Crystal & Space group & System & Theory & Result \\
\hline
Sb$_{2}$V$_{2}$P$_{3}$Cl$_{3}$ & Pmm2, No. 25 & - & DFT-PBE & density of electronic states g(E) within roughly 0.2 eV on either side of the Fermi level 0.630 states/eV per atom; degree of spin polarisation around E$_{F}$ 46.46 %; largest single-site spin moment (m$_{max}$) 1.655 Bohr magnetons \\
MgTiSe3 & Cm & - & DFT-PBEsol & density of electronic states g(E) within roughly 0.2 eV on either side of the Fermi level 0.209 states/eV per atom \\
ordered Hf$_{0.5}$Ti$_{0.5}$Ge & Cmmm, No. 65 & - & DFT-PBEsol & density of electronic states g(E) within roughly 0.2 eV on either side of the Fermi level 0.473 states/eV per atom \\
RhCuAl$_{4}$ & P4/mmm, No. 123 & at 2.5 GPa & DFT-r2SCAN & density of electronic states g(E) within roughly 0.2 eV on either side of the Fermi level 0.419 states/eV per atom \\
MoReS$_{4}$ & P$\bar{6}$m2, No. 187 & - & rev-vdW-DF2 & density of electronic states g(E) within roughly 0.2 eV on either side of the Fermi level 0.569 states/eV per atom; degree of spin polarisation around E$_{F}$ 11.76 %; largest single-site spin moment (m$_{max}$) 0.317 Bohr magnetons \\
VSeTe & - & sheet, +3% uniaxial strain in its plane, at right angles to a shortest lattice vector & DFT-PBEsol & density of electronic states g(E) within roughly 0.2 eV on either side of the Fermi level 0.395 states/eV per atom; degree of spin polarisation around E$_{F}$ -20.37 %; largest single-site spin moment (m$_{max}$) 0.798 Bohr magnetons; elastic strain energy 6.276 meV per atom; in-plane uniaxial stress (+ tensile, − compressive) 2.011 N/m \\
Ti4MoC5 & R-3m & +1.5% uniaxial strain along [0001], other dimensions held & DFT-PBE & density of electronic states g(E) within roughly 0.2 eV on either side of the Fermi level 0.245 states/eV per atom; elastic strain energy 3.420 meV per atom; axial stress under uniaxial loading (tensile positive) 7.394 GPa \\
TaNbN & P3m1, No. 156 & -0.5% uniaxial strain along [0001] & DFT-PBEsol & density of electronic states g(E) within roughly 0.2 eV on either side of the Fermi level 0.367 states/eV per atom; mean Fermi velocity ⟨v$_{F}$⟩ 6.537 10⁵ m/s; elastic strain energy 0.442 meV per atom; axial stress under uniaxial loading (tensile positive) -1.582 GPa \\